Computed values

hydroxylated monoclinic HfO2(-111) surface (2.3 terminal OH/nm², 2.3 bridging OH/nm²), surface Hf atom (bonded to 6 O, and to O of the adsorbate; 1.9 Å below the adsorbate-free surface's top heavy atom; one of 4 alike) beside intact adsorbed Cr(CO)6, areal coverage of 0.76 per square nanometer by r²SCAN on r²SCAN+rVV10 geometries (remark: a bond of the surface opens; less sure, as electrons probably drifted into a level that the hole pulls down) -> net Bader charge of the core-ionized hafnium atom, core-hole charge included 2.80 e